Calculated properties

crystal	space group	system	method	remark	surface energy [J/m^2]	experimental value
rhombohedral ordered MgS₀.₅Se₀.₅	R3̄m	(112̄0) slab, 9.4 Å thick film	MACE-MPA-0 (machine-learned potential)	-	0.68	-
alpha-PbO2-type SnO₂	-	(0 0 1) slab, 5.2 Å thick film	DFT-PBEsol	-	1.40	-
hexagonal ordered Ta₀.₅Nb₀.₅C	P6̄m2	(112̄0) slab, 11.0 Å thick film	DFT (LDA)	-	2.64	-
trigonal InAl₂P₂As	P3m1	(112̄0) slab, 4.0 Å thick film	DFT-PBEsol	-	0.61	-
monoclinic ordered Hg₀.₂₅Zn₀.₇₅S	Cm	(0 1 0) slab, 7.7 Å thick film	LAK	doubtful: it includes the strain energy of another functional's geometry	0.39	-
orthorhombic CaF₂	Pmc2₁	(0 1 0) slab, 12.5 Å thick film	DFT-PBEsol	-	0.75	CaF2 (Fm-3m): surface energy 0.45 J/m² (298 K)
rhombohedral Al₂CTe	R3m	(112̄0) slab, 5.5 Å thick film	DFT-PBE	-	0.68	-
L10 CoNi	-	(1 1 0) slab, 10.3 Å thick film	SevenNet-0 (machine-learned potential)	-	2.04	-
tetragonal Zr₂Rh	I4/mcm	(1 0 1) slab, 4.2 Å thick film	MACE-MPA-0 (machine-learned potential)	-	1.66	-
CuPt-ordered Al₀.₅Ga₀.₅As	-	(112̄0) slab, 10.2 Å thick film	PET-OMat-S (machine-learned potential)	-	0.64	-
L12 MgAg₃	-	(1 1 1) slab, 4.7 Å thick film	DFT-r2SCAN	-	0.87	-
delta-TiN	-	(0 0 1) slab, 4.3 Å thick film	AM05	doubtful: it includes the strain energy of another functional's geometry	1.63	-
tetragonal LaNi₂SnSi	I4mm	(1 0 0) slab, 4.3 Å thick film	DFT-PBE	-	1.08	-
trigonal ordered CdS₀.₅Se₀.₅	P3m1	(112̄0) slab, 8.6 Å thick film	Stillinger-Weber (force field)	-	0.84	-
η-AuSn₄	Ccce	(0 0 1) slab, 6.6 Å thick film	PET-OMat-S (machine-learned potential)	-	0.39	-
CuPt-ordered In₀.₅Ga₀.₅P	R3m	(112̄0) slab, 6.0 Å thick film	PBE+D3(BJ)	doubtful: it includes the strain energy of another functional's geometry	0.94	-